First-principles data

CuAlSiO$_4$ (space group Imma, no. 74) | PBEsol+D3(BJ) (remark: doubtful: it includes the strain energy of another functional's geometry) | formation enthalpy -2.20 eV/atom
Zr$_2$AgZn (space group P4/mmm, no. 123) | rev-vdW-DF2 | formation enthalpy -0.17 eV/atom
In$_2$Au$_2$Sn (space group P$\bar{3}$m1, no. 164) | r2SCAN | formation enthalpy -0.16 eV/atom
B$_3$Sb$_2$P (space group Cmc2$_1$, no. 36) | RPA@r2SCAN | formation enthalpy 0.04 eV/atom
La$_2$GaNiO$_6$ (space group R$\bar{3}$, no. 148) | r2SCAN | formation enthalpy -2.69 eV/atom
Cs$_2$Rb$_3$AgO$_2$Te (space group Pmm2, no. 25) | r2SCAN+D4 | formation enthalpy -1.11 eV/atom
ScV3N4 (space group Cmmm) | PET-OMat-S (machine-learned potential) | formation enthalpy -1.24 eV/atom
CrRh$_5$ (space group Cmmm, no. 65) | PBEsol | formation enthalpy -0.09 eV/atom
CaCuZnAl (space group R3m, no. 160) | vdW-DF3-opt2 | formation enthalpy -0.27 eV/atom
GeTiO$_4$ (space group Cmmm, no. 65) | PBEsol | formation enthalpy -2.42 eV/atom
chalcopyrite silver gallium sulfide | r2SCAN | formation enthalpy -0.65 eV/atom [experiment: formation enthalpy = -302.8 kJ/mol (298 K, EMF)]
W2RuIr (space group I4/mmm) | LDA | formation enthalpy -0.14 eV/atom
ZrGeS₃Se (space group Cmc2₁) | LDA | formation enthalpy -1.10 eV/atom
NaScSSe (space group P3m1) | HSE06 | formation enthalpy -1.79 eV/atom
Lu$_2$CN$_2$O$_2$ (space group P$\bar{3}$m1, no. 164) | PBEsol | formation enthalpy -2.22 eV/atom
lead orthosilicate (space group I4/mmm, no. 139) | HSE06 | formation enthalpy -1.62 eV/atom [experiment: Pb2SiO4 (phase not stated): formation enthalpy = -1363.1 kJ/mol (298 K)]
Ta2Ru3C2N3 (space group P3m1) | PBEsol | formation enthalpy 0.03 eV/atom
Sr$_2$BeSb$_2$ (space group Cmc2$_1$, no. 36) | PET-OMat-S (machine-learned potential) | formation enthalpy -0.68 eV/atom
Mg6ZrTe8 (space group Fm-3m) | HSE06 (remark: doubtful: it includes the strain energy of another functional's geometry) | formation enthalpy -0.96 eV/atom
BaSrBi$_2$O$_2$Te$_3$ (space group Cm, no. 8) | LAK (remark: doubtful: it includes the strain energy of another functional's geometry) | formation enthalpy -1.48 eV/atom
InFBrI (space group R3m, no. 160) | SevenNet-l3i5+D3(BJ) (machine-learned potential) | formation enthalpy -1.28 eV/atom
TiRu$_4$Al$_3$ (space group I4/mmm, no. 139) | PBEsol | formation enthalpy -0.70 eV/atom
Ca$_3$GeO$_5$ (space group P$\bar{4}$3m, no. 215) | PBEsol | formation enthalpy -2.62 eV/atom
LiCuS (space group P6$_3$/mmc, no. 194) | HSE06 | formation enthalpy -0.83 eV/atom